According to PBE0-D3(BJ)//ωB97X-D3(BJ), the gas-phase ion-pair formation e⁻ + Si(SiMe3)F3 → SiF3⁻ + SiMe3⁺ + e⁻ (remark: not checked against measurements) has a 0 K thermochemical threshold energy of 7.57 eV.
At the DFT (PBEsol) level, N on the Sb site in AlSb (No. 216) (neutral) shows a distance between N and its 4 nearest Al neighbours of 2.04 Å and a spring constant along the N–Al axis for each of the 4 nearest Al atoms of 2.9 eV/Å².
According to DFT (r2SCAN), O on the As site paired with H at an interstitial site in cubic AlAs (charge 0, Cs symmetry, local vibrational mode: the 10th highest of 10 found about its light atoms, in a phonon gap) (remark: further local modes may be missing) has a fraction of the mode's kinetic energy on one Al atom 1.86 Å from the defect H atom of 0.33, a kinetic energy fraction of the mode localized on an As atom near the defect of 0.21, a fractional contribution of the defect's oxygen atom to the kinetic energy of the mode of 0.11 and a fraction of the mode's kinetic energy on one Al atom 1.69 Å from the defect H atom of 0.05.
According to DFT (r2SCAN), Cl in place of Si at the coincidence phase boundary where Si-terminated CoSi2(111) meets Si-terminated 3C-SiC(111) (substituting on the most open Si site, one solute atom per 1.10 nm², matched at 9:13 surface cells, rotated by 13.9°, SiC strained by 1.5% and 1.5%) (remark: not checked against measurements; an idealized interface, with no sites tried inside the SiC) has an energy change on moving the solute from a substitutional site in bulk CoSi2 to the segregation site of -1.65 eV.
According to ωB97X-D3(BJ), the vapor-phase conversion of NbBr5 and SiH3 into NbBr4 and SiH3Br by an abstraction mechanism has an entropy of reaction at 298 K and 1 bar of 16.7 J/(mol K) and a ZPE contribution to the enthalpy of reaction of 9.2 kJ/mol.
At the DFT (r2SCAN) level, wurtzite-structure GaN containing 8.33 at.% strontium and 8.33 at.% silicon relative to total cations (stress-free, one quasi-random Ga40Sr4Si4N48 cell) (remark: not checked against measurements) shows an a of 3.224 Å and a c of 5.256 Å.
According to DFT (PBEsol), thorium at the coincidence-lattice interface of iridium (111) with the (0001) face of β-phase Si3N4 (one solute atom per 1.60 nm², matched at 25:3 surface cells, rotated by 30°, Si3N4 strained by 3.2% and 3.2%) (remark: the same calculation in r2SCAN missed its lab check; an idealized interface, with no sites tried inside the Si3N4) has a change in ideal work of separation per segregant atom, Rice-Wang thermodynamic model, segregant on the Ir fracture surface (negative if embrittling) of 1.20 eV.
According to r²SCAN+SOC + Boltzmann transport with a constant relaxation time, Sn2ZnY (No. 129) (r2SCAN structure) (remark: the same calculation in r2SCAN missed its lab check on Hall coefficients for a constant mean free path) has an ordinary low-field Hall coefficient RH for B ∥ a at 295 K (negative for electrons) of 0.199 ×10⁻¹⁰ m³/C, a low-field ordinary RH (295 K, H ∥ c) of 0.638 ×10⁻¹⁰ m³/C and an orientationally averaged weak-field ordinary Hall coefficient at 295 K of 0.345 ×10⁻¹⁰ m³/C.
According to HSE06 on r²SCAN geometries, an Ni atom inserted into amorphous SiO2 (charge +2, Fermi level at mid-gap, mean over cells' lowest sites) (remark: not checked against measurements; a learned potential made the glass) has a solution energy relative to a free Ni atom of -0.62 eV.
According to DD-PBE0 on HSE06 geometries, Ag on the Si site in α-quartz SiO2 (No. 154) (charge -2, spin 1/2, about C2 symmetry, nucleus: Si with 4 O at 1.56 to 1.65 Å, 3.16 Å from the atom with the most spin, mean of 2 alike) (remark: the isotropic part lacks core polarization) has an isotropic ²⁹Si hyperfine parameter A_iso of 3.23 MHz and a b(²⁹Si) (A∥ = a + 2b) of -0.96 MHz.
According to r²SCAN+rVV10, one Zn atom on unsupported monolayer 1H-MoS2 with a 21.8° tilt boundary of pentagon-heptagon pairs, S-S bonded (at the transition state for passing through) (remark: the saddle is unconfirmed) has an absolute out-of-plane displacement from the sheet mid-plane of 2.91 Å, a net Bader charge of Zn of 0.67 e, a Hirshfeld spin moment of Zn of 0.52 Bohr magnetons, a net spin magnetization of 0 Bohr magnetons, a shortest zinc–sulfur distance of 2.46 Å and a sheet distortion energy (E_dist) of 0.29 eV.
At the DFT (r2SCAN) level, a Ga atom (bonded to 4 O; 3.93 Å from the defect) at an O vacancy (charge 0; the missing O was bonded to 1 In and 2 Ga; nearest metals In at 1.5 Å, Ga at 1.8 Å, Ga at 2.5 Å, Ga at 3.4 Å and Ga at 3.7 Å) in amorphous In-Ga oxide (In:Ga = 1:5) (remark: such values missed their lab check; a learned potential made the glass; the sign means little, as η is near 1) shows a nuclear quadrupole coupling constant C_Q of ⁷¹Ga of -26.7 MHz and an asymmetry parameter of the nuclear quadrupole interaction of 0.92.
According to RPBE on rescaled PBEsol geometries, a free-standing [100] NW (diameter 0.78 nm) of AlCo (No. 221) (12 atoms per repeat, as Al6Co6) has a density of states at the Fermi level of 0.671 states/(eV atom).
According to DFT (PBEsol), wurtzite AlN doped with O (6.25% of anion sites), charge-compensated by cation vacancies (2.08% of cation sites) ((0001) film at 0% biaxial strain, Al47N45O3 cell, single domain) (remark: not checked against measurements) has a piezoelectric modulus e33 of 1.55 C/m2, a piezoelectric modulus e31 of -0.69 C/m2, a piezoelectric modulus e15 of -0.35 C/m2 and an effective thin-film piezoelectric coefficient e31,f of -1.17 C/m2.
According to DFT (r2SCAN), an Hf atom inserted into amorphous Ti42C17N41 (relaxed from the largest voids, mean over sites) (remark: a learned potential made the glass) has a net atomic charge of Hf from Bader analysis, saddle point of the easiest hop of 2.07 e, a volume of the Bader basin of Hf at the easiest hop's saddle of 13.2 Å^3, a magnetic moment of Hf at the saddle point of the lowest-barrier hop of 0.0 Bohr magnetons and a NN distance of Hf (saddle point, lowest-barrier hop) of 2.05 Å.
According to rev-vdW-DF2, Al(Me-amd)(C2H5)(ads) → Al(C2H5)(ads) + Me-amd(ads) on RhAl(110) (Al/Rh-terminated) (Me-amd: N,N'-dimethylacetamidinate) has a stretched Al-N bond length in the TS geometry (bond breaking) of 2.93 Å, a magnitude of the imaginary vibrational wavenumber at the saddle point, slab kept rigid of 47 cm⁻¹, a Bader charge on the adsorbate in the transition state (net) of 0.17 e and an E_ZPE(TS) − E_ZPE(IS) of -0.01 eV.
At the HSE06 on r²SCAN geometries level, an O atom (bonded to 3 In and 1 Zn at 1.97 to 2.60 Å) in amorphous In-Ga-Zn oxide (In:Ga:Zn = 3:1:2) (defect-free, quenched sample 3) (remark: such values missed their lab check; a learned potential made the glass) shows a ¹⁷O quadrupolar coupling constant C_Q of 3.21 MHz.
At the hybrid DFT (HSE06) level, hydrogen interstitial in a-In2O3 (mean over sites) (remark: a learned potential made the glass; not checked against measurements; the RPA puts such levels lower in energy) shows an E_CBM − ε(+1/-1) (hydride only for q = -1) of -1.44 eV.
At the LAK on r²SCAN geometries level, an O atom (bonded to 2 Ga and 1 Zn at 1.79 to 2.01 Å) in amorphous InGaZnO4 generated with a cooling rate of 270 K/ps (defect-free, quenched sample 2) (remark: such values missed their lab check; a learned potential made the glass; the sign means little, as η is near 1) shows a ¹⁷O quadrupolar coupling constant C_Q of 4.70 MHz.
According to DD-r²SCAN, Ga on the Hf site paired with an O monovacancy in ordered Hf0.5Zr0.5O2 (No. 7) (an ordered alloy, in its lowest form at each charge) (remark: not checked against measurements) has a lowest principal value of the force dipole tensor at defect charge q = +1, Fermi level at the top of the valence band (positive when it dilates the crystal) of -8.5 eV, an intermediate principal value of the force dipole tensor (elastic dipole, positive for dilation of the crystal) in the +1 charge state, EF at the valence band top of -4.3 eV and a largest eigenvalue of the defect force-dipole tensor at charge +1, with the Fermi level at the valence band edge (positive when the defect expands the lattice) of -1.8 eV.
At the HSE06-D3(BJ)//r²SCAN+rVV10 level, acetic acid adsorbed on amorphous TiO2 with 4.1×10¹⁴ OH/cm² (1.46 nm² cell) (remark: not checked against measurements; one patch of a glass that a learned potential made) shows an energy of molecular adsorption, with negative values meaning bound of -1.32 eV.
At the DFT (r2SCAN) level, 3C-SiC (F-43m) with Te on 6.25% of the Si sites (3.0×10²¹ cm⁻³) (periodic array of neutral dopants, at the undoped r2SCAN lattice, no spin-orbit coupling) (remark: not checked against measurements) shows a change in VBM energy due to doping, with the host atom cores as reference of -0.210 eV, an unfolded spectral weight of the valence band maximum of 97 %, a Te-projected weight of the valence-band edge of 1.7 %, a doping-induced conduction band edge shift (aligned at the host cores) of -0.349 eV, a spectral weight retained by the conduction band edge of 97 % and a Te contribution to the conduction band minimum of 18 %.
According to HSE06 (partly with r²SCAN force constants) + T-matrix and Boltzmann transport, interstitial P in wurtzite AlN (P63mc) (charge -1, no free-carrier scattering, 1e20 defects/cm³) (remark: the same calculation in r2SCAN missed its lab check on dopants that give free carriers; the defect's scattering is probably a little low) has an in-plane (⊥ c) lattice thermal conductivity at 300 K of 88.3 W/m-K and a lattice thermal conductivity along the c axis at 300 K of 96.3 W/m-K.
According to r²SCAN+rVV10, wurtzite AlN with Nd on 16.7% of the cation sites (stress-free, one quasi-random Al40Nd8N48 cell) (remark: not checked against measurements) has an a of 3.237 Å and a c of 5.155 Å.